Simulation summary

Cl5K4Na (space group C2/m, no. 12) (under biaxial strain of +2% in the (001) plane) was studied in DFT (PBE), where its electron effective mass m* equals 0.45 m_0. A freestanding sheet of Sc2SeTe2 (+2.4% in-plane uniaxial strain perpendicular to the shortest lattice vector) was studied in GLLB-SC (remark: doubtful), where its electron effective mass m* equals 0.49 m_0. Within DFT (r2SCAN), Be3O4Zn (space group Amm2, no. 38) is found to have an electron effective mass m* of 0.47 m_0. CdInO4Sc (space group R3m, no. 160) (-3% biaxial (11-20) strain at constant perpendicular cell length) was studied in DFT (PBEsol), where its electron effective mass m* equals 0.29 m_0.